Crystal, Symmetry, System, Theory, Remark, Zero phonon line (hole capture at charge -1) [eV], Relaxation energy (hole capture at charge -1) [eV], Mean phonon energy (hole capture at charge -1) [meV], Classical barrier to nonradiative capture (hole capture at charge -1) [eV], Emission peak if radiative (hole capture at charge -1) [eV], Emission width at 300 K (hole capture at charge -1) [eV]
Si2CN4, "Aea2, #41", Zr_Si, DD-RSH-CAM, the carriers may be the host's own; a charge may not be stable, 5.56, 0.96, 99, 5.53, 4.60, 0.74